Compound, Space group, Case, Theory, Result
cubic TaIr6Ga, "Fm-3m, cubic", "partner: Cu(001), face: (1 0 0)", r2SCAN+rVV10, work of adhesion to Cu(001) by r2SCAN+rVV10 4.67 J/m²
C15 ErPt2, -, -, r2SCAN+rVV10, work of adhesion to Cu(001) by r2SCAN+rVV10 3.52 J/m²
tetragonal Er2MgIr3, "P4/mmm, tetragonal", partner: Cu(001), r2SCAN+rVV10, work of adhesion to Cu(001) by r2SCAN+rVV10 3.37 J/m²
orthorhombic ErReB4, "Pbam, orthorhombic", partner: Cu(001), r2SCAN+rVV10, work of adhesion to Cu(001) by r2SCAN+rVV10 3.35 J/m²; wetting ratio with Cu(001) by r2SCAN+rVV10 0.82; energy of the interface with Cu(001) by r2SCAN+rVV10 1.77 J/m²
monoclinic HfNF, "P2_1/m, monoclinic", partner: Cu(001), r2SCAN+rVV10, work of adhesion to Cu(001) by r2SCAN+rVV10 0.40 J/m²; wetting ratio with Cu(001) by r2SCAN+rVV10 0.10; energy of the interface with Cu(001) by r2SCAN+rVV10 2.38 J/m²
tetragonal Er2Ta3Ir15, "P4/mmm, tetragonal", partner: Cu(001), r2SCAN+rVV10, work of adhesion to Cu(001) by r2SCAN+rVV10 4.17 J/m²; wetting ratio with Cu(001) by r2SCAN+rVV10 1.02
tetragonal Ti2Ir5Ga, "P4/mmm, tetragonal", "partner: Cu(001), face: (0 0 1)", r2SCAN+rVV10, work of adhesion to Cu(001) by r2SCAN+rVV10 4.01 J/m²; wetting ratio with Cu(001) by r2SCAN+rVV10 0.98
monoclinic Ga4Ti3O12, "C2/m, monoclinic", partner: Cu(001), r2SCAN+rVV10, work of adhesion to Cu(001) by r2SCAN+rVV10 0.92 J/m²; wetting ratio with Cu(001) by r2SCAN+rVV10 0.22